{"compound": "Mg3Y2", "space_group": "P4/mmm", "system": "neutral Mg vacancy (site 3 of 4), 40-atom cell", "method": "OFR2", "N(E) within ~0.4 eV of E_F [states/eV per atom]": 0.885}
{"compound": "Zn₂AgY₅", "space_group": "Fmmm", "system": "Lu_Y (15-fold site), 1 in every 20 substituted", "method": "HSE12", "N(E) within ~0.4 eV of E_F [states/eV per atom]": 0.718}
{"compound": "MoWZrN₂", "space_group": "Cc", "method": "r2SCAN", "N(E) within ~0.4 eV of E_F [states/eV per atom]": 0.403}
{"compound": "TiCoSi4", "space_group": "R-3m", "method": "PBEsol", "N(E) within ~0.4 eV of E_F [states/eV per atom]": 0.337}
{"compound": "InFeMn₇Nb₃", "space_group": "P3m1", "method": "GAM", "N(E) within ~0.4 eV of E_F [states/eV per atom]": 1.325}
{"compound": "Al₂NbTi", "space_group": "P4/mmm", "method": "optPBE-vdW", "N(E) within ~0.4 eV of E_F [states/eV per atom]": 0.637}
{"compound": "AlGa₄Cu₃La₂", "space_group": "P4̄m2", "system": "neutral La_Ga (site 1 of 3), 30 atoms per supercell", "method": "r2SCAN", "N(E) within ~0.4 eV of E_F [states/eV per atom]": 0.423}
{"compound": "LaIr2CoAl4", "space_group": "R-3m", "system": "Ru substituting for Ir, 1 in 8", "method": "PBEsol", "N(E) within ~0.4 eV of E_F [states/eV per atom]": 0.464}
{"compound": "PtSnS₂Te₂", "space_group": "Imm2", "method": "r²SCAN+SOC", "N(E) within ~0.4 eV of E_F [states/eV per atom]": 0.178}
{"compound": "WZrSe3Te", "space_group": "P-3m1", "system": "In substituting for Zr, 25% In", "method": "LDA", "N(E) within ~0.4 eV of E_F [states/eV per atom]": 0.309}
{"compound": "Al₄NiPt₃Sr₂", "space_group": "C222", "system": "La_Sr, 1 in every 6 substituted", "method": "PBEsol", "N(E) within ~0.4 eV of E_F [states/eV per atom]": 0.569}
{"compound": "Zr₃HfO", "space_group": "R3̄m", "system": "F_O, 1 in every 7 substituted", "method": "PBEsol", "N(E) within ~0.4 eV of E_F [states/eV per atom]": 0.851}
{"compound": "RuV₁₅", "space_group": "Pm3̄m", "system": "neutral v_V (site 1 of 4), 32 atoms per supercell", "method": "PBEsol", "N(E) within ~0.4 eV of E_F [states/eV per atom]": 1.366}
{"compound": "InTi₄SiC₂", "space_group": "P6̄m2", "method": "SCAN+rVV10", "N(E) within ~0.4 eV of E_F [states/eV per atom]": 0.369}
{"compound": "ordered Ba₀.₅Sr₀.₂₅Ca₀.₂₅", "space_group": "P4mm", "system": "Cs_Ba (next to 8 Ba, 4 Ca and 2 Sr), 1 in every 16 substituted", "method": "HSE06", "N(E) within ~0.4 eV of E_F [states/eV per atom]": 1.124}
{"compound": "Co2Pt2Ni3", "space_group": "R3m", "method": "PBEsol", "N(E) within ~0.4 eV of E_F [states/eV per atom]": 1.199, "spin polarization P close to the Fermi level [%]": -62.26, "largest single-site spin moment (m_max) [Bohr magnetons]": 1.847}